Calculated properties

1. Mg3NiPd2 in P4/mmm: r²SCAN permittivity at 633 nm (ε1) -9.2, permittivity at 633 nm (ε2) 10
2. NZn2Zr4 in Fd-3m: r²SCAN permittivity at 633 nm (ε1) 2.0, permittivity at 633 nm (ε2) 20
3. As2La3N4Ta2 in I4/mmm: r²SCAN permittivity at 633 nm (ε1) 14, permittivity at 633 nm (ε2) 13
4. B2TaW in Pmc21: r²SCAN permittivity at 633 nm (ε1) -3.2, permittivity at 633 nm (ε2) 16